Simulation summary

Crystal & Case & Theory & Remark & Result \\
\hline
gaseous GeMe3(OSiMe3) & name: trimethyl(trimethylsiloxy)germane & ωB97M-V//ωB97X-D3(BJ) & - & weight of C-centered 2p orbitals in the vertical-ionization hole orbital 45 %; weight of O-centered 2p orbitals in the vertical-ionization hole orbital 41 %; weight of C-centered 2s orbitals in the vertical-ionization hole orbital 4 %; root-mean-square radius of the orbital emptied on vertical ionisation 2.2 Å \\
gaseous GeH2Me2 & name: dimethylgermane & ωB97M-V//ωB97X-D3(BJ) & - & weight of C-centered 2p orbitals in the vertical-ionization hole orbital 67 %; weight of Ge-centered 4p orbitals in the vertical-ionization hole orbital 21 %; weight of H-centered 1s orbitals in the vertical-ionization hole orbital 7 %; root-mean-square radius of the orbital emptied on vertical ionisation 1.8 Å \\
gaseous RuMeCl & name: chloro(methyl)ruthenium & ωB97M-V//ωB97X-D3(BJ) & a ground state's spin is unsure & weight of C-centered 2p orbitals in the vertical-ionization hole orbital 46 %; weight of Ru-centered 5s orbitals in the vertical-ionization hole orbital 24 %; weight of Ru-centered 4d orbitals in the vertical-ionization hole orbital 21 %; contribution from outside the free atoms' occupied shells to the orbital emptied by vertical ionisation 5 %; root-mean-square radius of the orbital emptied on vertical ionisation 1.6 Å \\
gaseous MoO2EtCl & name: chloro(ethyl)dioxomolybdenum & ωB97M-V//ωB97X-D3(BJ) & - & weight of C-centered 2p orbitals in the vertical-ionization hole orbital 53 %; weight of O-centered 2p orbitals in the vertical-ionization hole orbital 16 %; weight of Mo-centered 4d orbitals in the vertical-ionization hole orbital 12 %; weight of H-centered 1s orbitals in the vertical-ionization hole orbital 12 %; root-mean-square radius of the orbital emptied on vertical ionisation 1.8 Å \\
gaseous Zr(MeCp)2Me(OMe) & name: methoxo(methyl)bis(methylcyclopentadienyl)zirconium & ωB97M-V//ωB97X-D3(BJ) & - & weight of C-centered 2p orbitals in the vertical-ionization hole orbital 77 %; weight of O-centered 2p orbitals in the vertical-ionization hole orbital 12 %; weight of H-centered 1s orbitals in the vertical-ionization hole orbital 5 %; weight of Zr-centered 4d orbitals in the vertical-ionization hole orbital 4 %; root-mean-square radius of the orbital emptied on vertical ionisation 2.6 Å \\
gaseous CH2=C=CH2 & name: allene & ωB97M-V//ωB97X-D3(BJ) & - & weight of C-centered 2p orbitals in the vertical-ionization hole orbital 89 %; weight of H-centered 1s orbitals in the vertical-ionization hole orbital 8 %; root-mean-square radius of the orbital emptied on vertical ionisation 1.5 Å \\
gaseous AlMe3(OH2) & name: aquatrimethylaluminium & ωB97M-V//ωB97X-D3(BJ) & - & weight of C-centered 2p orbitals in the vertical-ionization hole orbital 77 %; weight of Al-centered 3p orbitals in the vertical-ionization hole orbital 8 %; weight of H-centered 1s orbitals in the vertical-ionization hole orbital 6 %; weight of C-centered 2s orbitals in the vertical-ionization hole orbital 5 %; root-mean-square radius of the orbital emptied on vertical ionisation 1.9 Å \\
gaseous InMe & name: methylindium & ωB97M-V//ωB97X-D3(BJ) & - & weight of C-centered 2p orbitals in the vertical-ionization hole orbital 36 %; weight of In-centered 5s orbitals in the vertical-ionization hole orbital 28 %; weight of In-centered 5p orbitals in the vertical-ionization hole orbital 24 %; weight of C-centered 2s orbitals in the vertical-ionization hole orbital 4 %; contribution from outside the free atoms' occupied shells to the orbital emptied by vertical ionisation 5 %; root-mean-square radius of the orbital emptied on vertical ionisation 2.0 Å \\
gaseous SiH3(nPr) & name: propylsilane & ωB97M-V//ωB97X-D3(BJ) & - & weight of C-centered 2p orbitals in the vertical-ionization hole orbital 61 %; weight of H-centered 1s orbitals in the vertical-ionization hole orbital 18 %; weight of Si-centered 3p orbitals in the vertical-ionization hole orbital 18 %; root-mean-square radius of the orbital emptied on vertical ionisation 1.9 Å \\
gaseous Al(nBu)Cl2 & name: butyldichloroaluminium & ωB97M-V//ωB97X-D3(BJ) & - & weight of C-centered 2p orbitals in the vertical-ionization hole orbital 57 %; weight of Cl-centered 3p orbitals in the vertical-ionization hole orbital 20 %; weight of H-centered 1s orbitals in the vertical-ionization hole orbital 13 %; weight of Al-centered 3s orbitals in the vertical-ionization hole orbital 4 %; root-mean-square radius of the orbital emptied on vertical ionisation 2.0 Å \\
gaseous HfH(iPr)3 & name: hydridotriisopropylhafnium & ωB97M-V//ωB97X-D3(BJ) & - & weight of C-centered 2p orbitals in the vertical-ionization hole orbital 59 %; weight of H-centered 1s orbitals in the vertical-ionization hole orbital 17 %; weight of Hf-centered 5d orbitals in the vertical-ionization hole orbital 17 %; root-mean-square radius of the orbital emptied on vertical ionisation 1.7 Å \\
gaseous Si(OMe)3(OPh) & name: trimethoxy(phenoxy)silane & ωB97M-V//ωB97X-D3(BJ) & - & weight of C-centered 2p orbitals in the vertical-ionization hole orbital 81 %; weight of O-centered 2p orbitals in the vertical-ionization hole orbital 17 %; root-mean-square radius of the orbital emptied on vertical ionisation 2.0 Å \\